Simulation summary

At the hybrid DFT (HSE06) level, W on Mo's site in 2H-MoTe2 in P63/mmc shows a nearest-neighbour W–Te distance, charge state 0 of 2.71 Å and a distance of the W atom from the lattice site, charge 0 of 0.00 Å.
At the r2SCAN+rVV10 level, a tungsten-on-germanium substitution in α-germanium telluride (remark: this charge state isn't settled) shows a nearest-neighbour W–Te distance, charge state +1 of 2.79 Å, a distance of the W atom from the lattice site, charge +1 of 0.29 Å, a nearest-neighbour W–Ge distance, charge state -2 of 2.64 Å and a distance of the W atom from the lattice site, charge -2 of 0.69 Å.